DFT results

PET-OMat-S (machine-learned potential) run on SnGe2Te3 (Cm), -2% biaxial strain in the (100) plane finished: strain energy per atom = 7.159 meV per atom, avg. in-plane stress (+ = tension) = -1.956 GPa
rigid-ion Morse (force field) run on MgZn4O5 (P3m1), (0001) plane strained biaxially by +1%, remaining dimensions unchanged finished: strain energy per atom = 2.397 meV per atom, avg. in-plane stress (+ = tension) = 3.199 GPa
CHGNet 0.3.0 (machine-learned potential) run on NaZnF3 (Pnma), +3% biaxial strain in the (001) plane, other dimensions held finished: strain energy per atom = 9.720 meV per atom, avg. in-plane stress (+ = tension) = 3.928 GPa
MACE-MPA-0 (machine-learned potential) run on Sn3Ge (C2/c), -2.4% biaxial strain in the (001) plane finished: strain energy per atom = 6.273 meV per atom, avg. in-plane stress (+ = tension) = -1.645 GPa
EAM (force field) run on CoNiCu (P3m1), -2% uniaxial strain along [1-100] finished: strain energy per atom = 2.817 meV per atom, σ_uniaxial (tensile > 0) = -4.003 GPa
PBE run on Nb3VC2 (P3m1), sheared by +2.4% between the [0001] and [11-20] axes finished: strain energy per atom = 0.313 meV per atom, shearing stress = 0.851 GPa
PET-OMat-S (machine-learned potential) run on HgZnAl6 (P4/mmm), (110) plane strained biaxially by +2.4%, remaining dimensions unchanged finished: strain energy per atom = 8.222 meV per atom, avg. in-plane stress (+ = tension) = 2.912 GPa
MEAM (force field) run on fcc Pd, ε_biax = -1% in the (110) plane finished: strain energy per atom = 2.363 meV per atom, avg. in-plane stress (+ = tension) = -2.566 GPa
PBEsol run on CsMgF3 (Pm-3m), ε_biax = +0.8% in the (001) plane finished: strain energy per atom = 0.384 meV per atom, avg. in-plane stress (+ = tension) = 0.870 GPa
SevenNet-0 (machine-learned potential) run on ScInN2 (R-3m), -1.5% uniaxial strain along [0001] finished: strain energy per atom = 2.043 meV per atom, σ_uniaxial (tensile > 0) = -3.539 GPa
PET-MAD-S 1.6 (machine-learned potential) run on HgS (P6_3mc), (0001) plane strained biaxially by +2.25%, remaining dimensions unchanged finished: strain energy per atom = 9.549 meV per atom, avg. in-plane stress (+ = tension) = 2.494 GPa
MEAM (force field) run on Co3Pd (C2/m), -1.5% biaxial strain in the (001) plane finished: strain energy per atom = 9.802 meV per atom, avg. in-plane stress (+ = tension) = -8.994 GPa